{"compound": "WGeSi", "space_group": "P4/nmm, #129", "method": "phonons alone in r2SCAN, at 300 K", "mean free path of conduction electrons at room temperature with the r2SCAN meta-GGA [nm]": 36.4}
{"compound": "SnNiSc", "space_group": "Pnma, #62", "method": "phonons alone in r2SCAN, at 300 K", "mean free path of conduction electrons at room temperature with the r2SCAN meta-GGA [nm]": 6.4}
{"compound": "CuSiP2", "space_group": "I-42d", "method": "phonons alone in r2SCAN, at 300 K", "mean free path of conduction electrons at room temperature with the r2SCAN meta-GGA [nm]": 4.3}
{"compound": "PdBaC₃", "space_group": "P6/mmm, #191", "method": "phonons alone in r2SCAN, at 300 K", "mean free path of conduction electrons at room temperature with the r2SCAN meta-GGA [nm]": 16.8}